Simulation summary

crystal	method	remark	ΔE_sub of C relative to the most stable C state there [eV]	energy penalty for interstitial occupancy by C relative to its most stable state there [eV]
C diffusion along the Σ3 (111)[1-10] symmetric tilt grain boundary in fcc Cu	DFT (PBEsol)	the same calculation in r2SCAN missed its lab check	1.14	0.00